DFT results

According to transition-state theory on rev-vdW-DF2//r2SCAN+rVV10, bis(cyclopentadienyl)dimethylhafnium adsorbed on β-Si3N4(0001) with 6.0 OH and 6.0 NH per nm² (1.50 nm² cell) (remark: not checked against measurements; the slab has a lower form) has a log10 of the molecular desorption rate constant in s⁻¹ at 150 °C of 12.1.
According to transition-state theory on r2SCAN+rVV10, a full inhibitor layer of 1,3-diisopropylimidazol-2-ylidene (bound by IiPr → IiPr*) on OH-terminated amorphous Al₂O₃ (7.2 OH nm⁻²) (in-plane cell area 1.11 nm², areal density of 0.9 molecules/nm²) (remark: this method missed its lab check on layers' densities and losses; one more molecule would fit; one patch of a glass that a learned potential made; the slab has a lower form) has a log10 of the molecular desorption rate constant in s⁻¹ at 150 °C of -3.3, a log10 of the molecular desorption rate constant in s⁻¹ at 250 °C of 1.0, a log10 of the molecular desorption rate constant in s⁻¹ at 350 °C of 3.9 and a log10 of the molecular desorption rate constant in s⁻¹ at 450 °C of 5.9.
According to transition-state theory on HSE06-D3(BJ)//r2SCAN+rVV10, bis(tert-butylimido)bis(dimethylamido)molybdenum adsorbed on a full inhibitor layer of (dimethylamino)trimethylsilane (bound by SiMe3(NMe2) + H* → SiC3H9* + C2H7N; 2.8 per nm²), less one molecule per cell, on OH-terminated amorphous SiO₂ (4.1 OH nm⁻²) (slab cell with a surface area of 1.45 nm²) (remark: not checked against measurements; one patch of a glass that a learned potential made; the slab has a lower form; with estimated vibrations) has a log10 of the molecular desorption rate constant in s⁻¹ at 150 °C of 11.1 and a log10 of the molecular desorption rate constant in s⁻¹ at 250 °C of 12.7.
According to transition-state theory on optB88-vdW//r2SCAN+rVV10, bis(ethylcyclopentadienyl)ruthenium adsorbed on a full inhibitor layer of butylphosphonic acid (bound by BuPO3H2 → PC4H10O3* + ½ H2; 5.6 per nm²), less one molecule per cell, on bare TiN(100) (1.78 nm² cell) (remark: not checked against measurements; with estimated vibrations) has a log10 of the molecular desorption rate constant in s⁻¹ at 150 °C of 10.1, a log10 of the molecular desorption rate constant in s⁻¹ at 250 °C of 11.7 and a log10 of the molecular desorption rate constant in s⁻¹ at 350 °C of 12.7.
According to transition-state theory on rev-vdW-DF2//r2SCAN+rVV10, tetrakis(dimethylamido)hafnium adsorbed on a full inhibitor layer of hexanethiol (bound by HexSH + OH* → C6H13S* + H2O; 4.2 per nm²), less one molecule per cell, on OH-terminated amorphous HfO₂ (6.7 OH nm⁻²) (slab cell with a surface area of 1.19 nm²) (remark: not checked against measurements; one patch of a glass that a learned potential made; the reference layer relaxed to a lower form; with estimated vibrations) has a log10 of the molecular desorption rate constant in s⁻¹ at 150 °C of 12.2.
According to transition-state theory on optB88-vdW//r2SCAN+rVV10, tricarbonyl(2,3-dimethylbutadiene)ruthenium adsorbed on a full inhibitor layer of butylphosphonic acid (bound by BuPO3H2 → PC4H10O3* + ½ H2; 5.7 per nm²), less one molecule per cell, on bare Ru(0001) surface (slab cell with a surface area of 1.57 nm²) (remark: not checked against measurements; the reference layer relaxed to a lower form; with estimated vibrations) has a log10 of the molecular desorption rate constant in s⁻¹ at 150 °C of 12.3.
According to transition-state theory on optB88-vdW//r2SCAN+rVV10, (cyclopentadienyl)tris(dimethylamido)hafnium adsorbed on a full inhibitor layer of hexanethiol (bound by HexSH → C6H13S* + ½ H2; 6.1 per nm²) on bare Cu(111) surface (slab cell with a surface area of 1.48 nm²) (remark: not checked against measurements; with estimated vibrations) has a log10 of the molecular desorption rate constant in s⁻¹ at 150 °C of 12.6.
At the transition-state theory on HSE06-D3(BJ)//r2SCAN+rVV10 level, Si2H6 adsorbed on hydrogen-passivated Si₀.₅Ge₀.₅(100)-(2×1) surface with a single H on every dimer atom (slab cell with a surface area of 1.22 nm²) (remark: not checked against measurements; one random arrangement of the alloy) shows a log10 of the molecular desorption rate constant in s⁻¹ at 150 °C of 10.3, a log10 of the molecular desorption rate constant in s⁻¹ at 250 °C of 11.3, a log10 of the molecular desorption rate constant in s⁻¹ at 350 °C of 12.0 and a log10 of the molecular desorption rate constant in s⁻¹ at 450 °C of 12.4.
At the transition-state theory on r2SCAN+rVV10 level, PH3 adsorbed on Ge(100)-(2×1), with one H on each dimer atom (1.28 nm² cell) (remark: not checked against measurements) shows a log10 of the molecular desorption rate constant in s⁻¹ at 150 °C of 12.9.
At the transition-state theory on optB88-vdW//r2SCAN+rVV10 level, tricarbonyl(trimethylenemethane)ruthenium adsorbed on a full inhibitor layer of butylphosphonic acid (bound by BuPO3H2 → PC4H10O3* + ½ H2; 5.4 per nm²) on bare W(110) (1.48 nm² cell) (remark: not checked against measurements; with estimated vibrations) shows a log10 of the molecular desorption rate constant in s⁻¹ at 150 °C of 11.8 and a log10 of the molecular desorption rate constant in s⁻¹ at 250 °C of 12.9.
At the transition-state theory on ωB97M-V//r2SCAN+rVV10 level, MoO2Cl2 adsorbed on a full inhibitor layer of butylphosphonic acid (bound by BuPO3H2 + OH* → PC4H10O3* + H2O; 4.7 per nm²) on OH-terminated amorphous Ta₂O₅ (4.7 OH nm⁻²) (slab cell with a surface area of 1.27 nm²) (remark: not checked against measurements; one patch of a glass that a learned potential made; the slab has a lower form; with estimated vibrations) shows a log10 of the molecular desorption rate constant in s⁻¹ at 250 °C of 12.6.
According to transition-state theory on rev-vdW-DF2//r2SCAN+rVV10, H2 adsorbed on a full inhibitor layer of ethanol (bound by EtOH + OH* → C2H5O* + H2O; 5.6 per nm²) on Cu₂O(100) slab with 5.6 bridge-bonded OH per nm² (native Cu oxide model) (slab cell with a surface area of 1.43 nm²) (remark: r2SCAN+rVV10 missed its lab check on layers' densities and losses) has a log10 of the molecular desorption rate constant in s⁻¹ at 150 °C of 12.1, a log10 of the molecular desorption rate constant in s⁻¹ at 250 °C of 12.0, a log10 of the molecular desorption rate constant in s⁻¹ at 350 °C of 11.9 and a log10 of the molecular desorption rate constant in s⁻¹ at 450 °C of 11.9.
According to transition-state theory on ωB97M-V//r2SCAN+rVV10, SiH3(NSi2H6) adsorbed on Si(100)-2×1:H, with a single H on every dimer atom (slab cell with a surface area of 1.18 nm²) (remark: not checked against measurements) has a log10 of the molecular desorption rate constant in s⁻¹ at 150 °C of 11.3 and a log10 of the molecular desorption rate constant in s⁻¹ at 250 °C of 12.4.
According to transition-state theory on HSE06-D3(BJ)//r2SCAN+rVV10, H2 adsorbed on a full inhibitor layer of (dimethylamino)trimethylsilane (bound by SiMe3(NMe2) + H* → SiC3H9* + C2H7N; 2.7 per nm²) on a-WO₃ surface (4.1 OH nm⁻²) representing the native oxide of tungsten (slab cell with a surface area of 1.46 nm²) (remark: r2SCAN+rVV10 missed its lab check on layers' densities and losses; one patch of a glass that a learned potential made) has a log10 of the molecular desorption rate constant in s⁻¹ at 150 °C of 12.8, a log10 of the molecular desorption rate constant in s⁻¹ at 250 °C of 12.8, a log10 of the molecular desorption rate constant in s⁻¹ at 350 °C of 12.8 and a log10 of the molecular desorption rate constant in s⁻¹ at 450 °C of 12.8.
At the transition-state theory on r2SCAN+rVV10 level, tricarbonyl(trimethylenemethane)ruthenium adsorbed on a full inhibitor layer of acetic acid (bound by AcOH → C2H3O2* + ½ H2; 6.8 per nm²), less one molecule per cell, on bare Co(0001) (1.47 nm² cell) (remark: not checked against measurements; with estimated vibrations) shows a log10 of the molecular desorption rate constant in s⁻¹ at 150 °C of 12.9.
According to transition-state theory on rev-vdW-DF2//r2SCAN+rVV10, bis(ethylcyclopentadienyl)ruthenium adsorbed on a full inhibitor layer of ethanol (bound by EtOH + OH* → C2H5O* + H2O; 4.5 per nm²) on hydroxylated monoclinic ZrO2(-111), with 4.5 bridging OH per nm² (1.33 nm² cell) (remark: not checked against measurements; with estimated vibrations) has a log10 of the molecular desorption rate constant in s⁻¹ at 150 °C of 12.4.